DFT results

| Formula | Symmetry | Case | Theory | Remark | Isotropic hyperfine interaction with the ²⁹Si nucleus [MHz] | Axial spin-dipolar term b of the ²⁹Si A-tensor (A∥ = a$_{iso}$ + 2b) [MHz] |
|---|---|---|---|---|---|---|
| c-elemental silicon | - | tungsten at an interstitial site, charge +1, spin 1/2, about C3v symmetry, nucleus: Si with 4 Si at 2.35 to 2.37 Å, 5.93 Å from the atom with the most spin, mean of 3 alike | r2SCAN on HSE06 geometries | sensitive to the k-mesh; the isotropic part lacks core polarization | -7.46 | -1.27 |
| 4H-carborundum | - | silicon self-interstitial, 4H polytype, charge -1, spin 1/2, about C1 symmetry, nucleus: Si with 2 C at 1.84 to 1.87 Å and 4 Si at 2.04 to 2.55 Å, part of the defect, 2.04 Å from the atom with the most spin | r2SCAN on HSE06 geometries | this charge is never the stable one; rough, as it's sensitive to the k-mesh; the isotropic part lacks core polarization | -2.28 | -4.12 |
| β-trisilicon tetranitride | P6$_3$/m | oxygen–vacancy complex ($\mathrm{O_{N}}$–$\mathrm{V_{N}}$), charge -1, spin 1/2, on the N site with 3 Si at a mean 1.73 Å and the N site with 3 Si at a mean 1.74 Å, about Cs symmetry, nucleus: Si with 2 N at 1.90 to 1.91 Å and 2 Si at 2.33 Å, with the most spin | r2SCAN on HSE06 geometries | the isotropic part lacks core polarization | -306 | -70.2 |